compound & case & method & remark & result \\
\hline
2-atom rhodium cluster adsorbed on the α-cristobalite SiO₂(101) surface bearing 2.4 trimethylsiloxy and 2.4 OH groups per nm² & lowest-energy geometry found, no chemical reaction with the support & rev-vdW-DF2 & the same calculation in r2SCAN+rVV10 missed its lab check; an atom lies within the surface; may include a change of the surface itself; rests on an intact structure that is metastable against reacting with the surface; the flat form isn't level & per-atom dissociation energy of the supported cluster into isolated adatoms 0.64 eV; energy to remove one atom from the cluster as an isolated adatom 1.29 eV \\
a 6-atom Mo cluster on monolayer h-BN & lowest form found, unreacted with the surface & PBEsol & the same calculation in r2SCAN+rVV10 missed its lab check & per-atom dissociation energy of the supported cluster into isolated adatoms 3.99 eV; energy to remove one atom from the cluster as an isolated adatom 5.72 eV; E_form per atom (vs. bulk metal) 2.97 eV; Eb = (E_slab + n E_atom − E_cluster/slab)/n 4.15 eV; E_frag (4 + 2 atoms, fragments adsorbed) 5.92 eV; E_frag (3 + 3 atoms, fragments adsorbed) 6.67 eV \\
Ta_6 cluster adsorbed on Ir(111) & lowest-energy geometry found, no chemical reaction with the support & RPBE & the same calculation in r2SCAN+rVV10 missed its lab check; a larger cell may hold a lower, longer shape & per-atom dissociation energy of the supported cluster into isolated adatoms -0.27 eV; energy to remove one atom from the cluster as an isolated adatom -0.10 eV; E_form per atom (vs. bulk metal) 0.30 eV; Eb = (E_slab + n E_atom − E_cluster/slab)/n 7.17 eV; E_frag (3 + 3 atoms, fragments adsorbed) 0.55 eV \\
1T-HfS₂-monolayer-supported W3 cluster & lowest-energy geometry found, no chemical reaction with the support & PBEsol & the same calculation in r2SCAN+rVV10 missed its lab check; rests on an intact structure that is metastable against reacting with the surface & per-atom dissociation energy of the supported cluster into isolated adatoms 0.12 eV; energy to remove one atom from the cluster as an isolated adatom 1.30 eV; E_form per atom (vs. bulk metal) 3.35 eV; Eb = (E_slab + n E_atom − E_cluster/slab)/n 5.80 eV \\